Crystal; Space group; Case; Theory; Remark; Result
Sn3Ta2S6Se4; P3m1; at 0.5 gigapascals; r2SCAN+rVV10; -; density of states within about 0.4 eV of the Fermi energy 0.264 states/eV per atom
Fe3Pt2Ni; C2/m; at 3 GPa; DFT (PBEsol); -; magnetic moment 1.59 Bohr magnetons per atom
C16H15; P-1; at 1.5 gigapascals; r2SCAN+D3(BJ); -; lowest Γ-point phonon frequency excluding acoustic modes (imaginary reported as negative) 57.42 cm⁻¹
CAsF5N2OTe2; P21/c; -; HISS; -; calculated min. direct gap 2.391 eV
cesium manganese fluoride (Cs2MnF4); I4/mmm; -; DFT (r2SCAN); -; formation energy per atom -3.00 eV atom⁻¹
BaCaBi intermetallic; P4/nmm; -; hybrid DFT (HSE06); -; formation energy per atom -0.83 eV atom⁻¹
Cu2Hg2S3Te; Cm; -; vdW-DF3-opt1; -; density of states within about 0.2 eV of the Fermi energy 0.543 states/eV per atom
SnAg2SbSe4; P2/m; biaxial ε_∥ = -3.6%, (001) plane; hybrid DFT (HSE06); -; density of states within about 0.2 eV of the Fermi energy 0.149 states/eV per atom
Al2In3N3As2; Cm; -; DFT (PBEsol); -; formation energy per atom -0.28 eV atom⁻¹
Al3In2As4P; I-4m2; -; PET-MAD-S 1.6 (machine-learned potential); -; "Voigt–Reuss–Hill shear modulus 35.06 GPa; Young's modulus (Voigt–Reuss–Hill average) 89.17 GPa; elastic modulus C11 119.0 GPa; elastic modulus C12 27.60 GPa; elastic modulus C13 49.11 GPa; elastic modulus C33 96.57 GPa"
AlIn4PSb4; R3m; -; DFT (PBEsol); -; formation energy per atom -0.06 eV atom⁻¹
NbRu2CoAl2 intermetallic; Pmma; -; DFT (LDA); -; magnetic moment 0.00 Bohr magnetons per atom
uranium iron carbide (UFe4C4); I4/m; -; DFT (r2SCAN); doubtful: the cell is unstable against strain in DFT; "elastic modulus C44 117.5 GPa; ν_H 0.302; polycrystalline P-wave velocity 5.976 km/s; polycrystalline transverse sound velocity 3.180 km/s; Debye characteristic temperature from elastic data 486.5 K"
CdMg2CaTe3Se; P1; -; PET-OMat-S (machine-learned potential); -; formation energy per atom -0.93 eV atom⁻¹
K2PbCd2Te4; C2/m; -2% uniaxial strain along [100]; hybrid DFT (HSE06); -; "longest Pb–X distance (X = first-shell neighbor) 3.744 angstrom; average transverse strain 0.340 %"
C3H9ISn; P21/m; -; DFT (LDA); doubtful: it includes the strain energy of another functional's geometry; formation energy per atom -0.21 eV atom⁻¹
zirconium niobium palladium antimonide (ZrNbPd12Sb2); I4/mmm; -0.8% uniaxial strain parallel to [100]; hybrid DFT (HSE06); -; density of states within about 0.4 eV of the Fermi energy 0.364 states/eV per atom
uranium rhodium germanide (URh2Ge2); I4/mmm; +2.4% uniaxial strain parallel to [100]; HSE12s; -; magnetic moment 0.00 Bohr magnetons per atom
C4Cl4S3; P-1; at 3 gigapascals; GLLB-SC; -; m_e* 1.53 m_0
Sn5S2SeTe2; I4mm; at 2 GPa; DFT (r2SCAN); -; volume per atom 27.8 Å3/atom
magnesium sulfide (MgS2); R-3m; -; DFT (PBEsol); -; calculated energy gap 0.95 eV
LaRhZn intermetallic; P-62m; -; MS2; -; density of states within about 0.2 eV of the Fermi energy 0.500 states/eV per atom
KAg3CdC6N6; P312; +0.5% biaxial strain in the (0001) plane; PBE0; -; calculated energy gap 4.33 eV
In5CN4; I4/m; biaxially strained by +2.25% in the (110) plane, cell otherwise fixed; DFT (r2SCAN); -; "density of states within about 0.2 eV of the Fermi energy 0.489 states/eV per atom; E(ε) − E(0) 14.80 meV/atom; average in-plane stress (σ_xx + σ_yy)/2 (tensile > 0) 8.019 GPa"